crystal	symmetry	system	measured	method	result
monoclinic Mg₂CaCl₆	C2/m	-	-	PET-OMAD-S+D3(BJ) (machine-learned potential)	lowest optical phonon at the zone centre (negative if imaginary) 54.80 cm⁻¹
orthorhombic SbGaNAs	Pmm2	-	-	MACE-MPA-0 (machine-learned potential)	lowest optical phonon at the zone centre (negative if imaginary) -99.78 cm⁻¹
cubic Ge₂Si	Fm3̄m	lattice fixed to that of Pt₂Si	-	DFT (PBE)	lowest optical phonon at the zone centre (negative if imaginary) 203.1 cm⁻¹
boron nitride (BN)	-	two-dimensional crystal, biaxially strained in plane by +3%	-	MACE-MPA-0 (machine-learned potential)	lowest optical phonon at the zone centre (negative if imaginary) 541.5 cm⁻¹
antimony telluride (Sb₂Te₃)	-	two-dimensional crystal, biaxially strained in plane by +3%	-	DFT (PBE)	lowest optical phonon at the zone centre (negative if imaginary) 43.82 cm⁻¹
trigonal sulfur (S)	P3₁21	(112̄0) biaxial strain, ε = +0.8%	-	PBE+D4	lowest optical phonon at the zone centre (negative if imaginary) 144.3 cm⁻¹
cubic antiperovskite La₃AlN	-	under an applied pressure of 1 GPa	-	PET-MAD-S 1.6 (machine-learned potential)	lowest optical phonon at the zone centre (negative if imaginary) 59.95 cm⁻¹
TaSiC2	P3m1	-	-	r2SCAN meta-GGA	lowest optical phonon at the zone centre (negative if imaginary) 67.87 cm⁻¹
trigonal Cu₂InGaO₄	P3̄m1	(0001) biaxial strain, ε_∥ = +2.4%, ε_⊥ = 0	-	MACE-MPA-0+D3(BJ) (machine-learned potential)	lowest optical phonon at the zone centre (negative if imaginary) 42.34 cm⁻¹
rock-salt calcium oxide	Fm3̄m	(001) biaxial strain, ε_∥ = +3%, ε_⊥ = 0	unstrained CaO (Fm-3m): electronic permittivity = 3.27	DFT (PBE)	lowest optical phonon at the zone centre (negative if imaginary) 190.2 cm⁻¹; mean electronic relative permittivity 3.772
orthorhombic Ge₇Si	Pmm2	(100) biaxial strain, ε = -1.5%	-	GFN1-xTB (tight binding)	lowest optical phonon at the zone centre (negative if imaginary) 57.38 cm⁻¹
orthorhombic WRuIrCo	Pmmm	+1.5% [100] uniaxial strain, lateral dimensions fixed	-	DFT (PBEsol)	lowest optical phonon at the zone centre (negative if imaginary) 92.82 cm⁻¹
tetragonal Pb₂TiMnO₆	P4/mmm	-	-	SevenNet-l3i5 (machine-learned potential)	lowest optical phonon at the zone centre (negative if imaginary) -107.4 cm⁻¹
CaC2-type lanthanum dicarbide	-	-	-	DFT (PBEsol)	lowest optical phonon at the zone centre (negative if imaginary) 288.1 cm⁻¹
cubic NaBi₂	Fd3̄m	-	-	PET-OMAD-S (machine-learned potential)	lowest optical phonon at the zone centre (negative if imaginary) 15.29 cm⁻¹
CoNiGeSi	P21/m	-	-	PET-OMat-S (machine-learned potential)	lowest optical phonon at the zone centre (negative if imaginary) 117.6 cm⁻¹
trigonal WMoS₂Te₂	P3m1	-	-	PBE+D3(BJ)	lowest optical phonon at the zone centre (negative if imaginary) 31.71 cm⁻¹
WMo2Si6	C222	-4.5% uniaxial strain along [010], other dimensions held	-	PET-OMAD-S (machine-learned potential)	lowest optical phonon at the zone centre (negative if imaginary) 170.2 cm⁻¹
tetragonal germanium diselenide (GeSe₂)	I4̄2d	-	-	DFT (PBE)	lowest optical phonon at the zone centre (negative if imaginary) 46.95 cm⁻¹
hexagonal gallium phosphide (GaP)	P6₃mc	under an applied pressure of 10 GPa	GaP (cubic, F-43m) at ambient pressure: electronic permittivity = 9.1	DFT (PBE)	lowest optical phonon at the zone centre (negative if imaginary) 64.47 cm⁻¹; mean electronic relative permittivity 9.823
trigonal K₂PtC₂	P3̄m1	(112̄0) biaxial strain, ε = +1.5%	-	PET-OMat-S (machine-learned potential)	lowest optical phonon at the zone centre (negative if imaginary) 46.37 cm⁻¹
hcp silver	P6₃/mmc	-	-	DFT (PBEsol)	lowest optical phonon at the zone centre (negative if imaginary) 71.37 cm⁻¹
orthorhombic WNb₂	Fmmm	-	-	DFT (PBEsol)	lowest optical phonon at the zone centre (negative if imaginary) 123.7 cm⁻¹
tetragonal KLaRu₂S₆	P4/mmm	-	-	MACE-MPA-0 (machine-learned potential)	lowest optical phonon at the zone centre (negative if imaginary) -45.76 cm⁻¹